[PBE0-D3(BJ)] gaseous SiF3(dmp), dmp: 3-dimethylaminopropyl: minimum Si-F distance from the central atom to a ligand = 1.602 Å, r_max(Si–F), central atom to ligand = 1.618 Å, Si-C bond length (central atom to ligand) = 1.869 Å, Si-N bond length (central atom to ligand) = 2.266 Å, IAO atomic charge at the Si center = 1.82 e, q_Bader(Si), central atom = 3.18 e
[ωB97X-D3(BJ)] gaseous SiF3(OtBu)⁺, doublet, cation of: (tert-butoxy)trifluorosilane: minimum center–ligand bond length r(Si–F) = 1.551 Å, longest Si–F distance from the central atom to a ligand = 1.565 Å, silicon–oxygen distance = 1.674 Å, smallest angle subtended at silicon by two bonded fluorine atoms = 111 °, widest angle at silicon between two Si–F bonds = 113 °, smallest ∠(F–Si–O) = 105 °
[ωB97X-D3(BJ)] gaseous SiF3(NHMe)⁻, doublet, anion of: trifluoro(methylamino)silane (remark: the ion is at best metastable): minimum center–ligand bond length r(Si–F) = 1.655 Å, longest Si–F distance from the central atom to a ligand = 1.704 Å, silicon–nitrogen distance = 1.749 Å, smallest angle subtended at silicon by two bonded fluorine atoms = 93 °, widest angle at silicon between two Si–F bonds = 168 °, smallest ∠(F–Si–N) = 92 °
[ωB97X-D3(BJ)] gaseous SiF4(py)⁻, doublet, anion of: tetrafluoro(pyridine)silicon: minimum center–ligand bond length r(Si–F) = 1.635 Å, longest Si–F distance from the central atom to a ligand = 1.675 Å, silicon–nitrogen distance = 1.812 Å, smallest angle subtended at silicon by two bonded fluorine atoms = 89 °, widest angle at silicon between two Si–F bonds = 177 °, smallest ∠(F–Si–N) = 91 °
[ωB97X-D3(BJ)] gaseous SiF2(OtBu), name: (tert-butoxo)difluorosilicon: minimum center–ligand bond length r(Si–F) = 1.595 Å, longest Si–F distance from the central atom to a ligand = 1.605 Å, silicon–oxygen distance = 1.618 Å, angle between two Si–F bonds = 107 °, smallest ∠(F–Si–O) = 106 °, maximum bond angle θ(F-Si-O) = 111 °
[ωB97X-D3(BJ)] gaseous SiF3(hfac)⁻, doublet, anion of: trifluoro(hexafluoroacetylacetonato)silane: minimum center–ligand bond length r(Si–F) = 1.620 Å, longest Si–F distance from the central atom to a ligand = 1.652 Å, minimum center–ligand bond length r(Si–O) = 1.700 Å, longest Si–O distance from the central atom to a ligand = 1.805 Å, smallest angle subtended at silicon by two bonded fluorine atoms = 91 °, widest angle at silicon between two Si–F bonds = 120 °
[PBE0-D3(BJ)] gaseous SiF3(hfac), hfac: hexafluoroacetylacetonato: minimum Si-F distance from the central atom to a ligand = 1.579 Å, r_max(Si–F), central atom to ligand = 1.592 Å, minimum Si-O distance from the central atom to a ligand = 1.699 Å, r_max(Si–O), central atom to ligand = 2.020 Å, IAO atomic charge at the Si center = 2.02 e, q_Bader(Si), central atom = 3.34 e
[ωB97X-D3(BJ)] gaseous SiF3(OMe)⁻, doublet, anion of: trifluoro(methoxy)silane (remark: the ion is at best metastable): minimum center–ligand bond length r(Si–F) = 1.639 Å, longest Si–F distance from the central atom to a ligand = 1.690 Å, silicon–oxygen distance = 1.740 Å, smallest angle subtended at silicon by two bonded fluorine atoms = 94 °, widest angle at silicon between two Si–F bonds = 105 °, smallest ∠(F–Si–O) = 92 °
[ωB97X-D3(BJ)] gaseous SiF2(OSiMe3)⁻, singlet, anion of: difluoro(trimethylsiloxo)silicon: minimum center–ligand bond length r(Si–F) = 1.684 Å, longest Si–F distance from the central atom to a ligand = 1.696 Å, distance from the silicon centre to a ligand oxygen atom = 1.720 Å, F-Si-F angle (at the central atom) = 96 degrees, smallest F-Si-O angle (at the central atom) = 97 degrees, largest F-Si-O angle (at the central atom) = 98 degrees
[ωB97X-D3(BJ)] gaseous SiF2(NHtBu)⁻, singlet, anion of: (tert-butylamido)difluorosilicon: minimum center–ligand bond length r(Si–F) = 1.686 Å, longest Si–F distance from the central atom to a ligand = 1.699 Å, silicon–nitrogen distance = 1.792 Å, angle between two Si–F bonds = 94 °, F–Si–N angle = 100 °